First-principles data

Crystal & Space group & Functional & Result \\
\hline
La$_2$CrSbO$_7$ & Imma & r²SCAN+U & average on-site harmonic force constant for lanthanum 220 N/m; average on-site harmonic force constant for chromium 267 N/m; average on-site harmonic force constant for antimony 542 N/m; average on-site harmonic force constant for oxygen 187 N/m \\
BaAl2SnS6 & C2/c & r²SCAN+rVV10 & average on-site harmonic force constant for barium 92 N/m; average on-site harmonic force constant for aluminum 203 N/m; average on-site harmonic force constant for tin 143 N/m; average on-site harmonic force constant for sulfur 133 N/m \\
AgCrO$_2$F$_2$ & P2$_1$/m & r²SCAN+U & average on-site harmonic force constant for silver 96 N/m; average on-site harmonic force constant for chromium 462 N/m; average on-site harmonic force constant for oxygen 215 N/m; average on-site harmonic force constant for fluorine 106 N/m \\
YZr$_4$O$_9$ & P1 & r²SCAN & average on-site harmonic force constant for yttrium 236 N/m; average on-site harmonic force constant for zirconium 311 N/m; average on-site harmonic force constant for oxygen 189 N/m \\